| Crystal | Symmetry | Theory | Volume [Å³ per atom] |
|---|---|---|---|
| Na3TmHg2Pb2 | P4/mmm | DFT-PBEsol | 25.7 |
| RuLa₃N | Pnma | DFT-r2SCAN | 23.8 |
| IrSb₂ | P2₁/c | DFT-r2SCAN | 22.5 |
| HgPbF₆ | R3̄ | DFT-r2SCAN | 16.0 |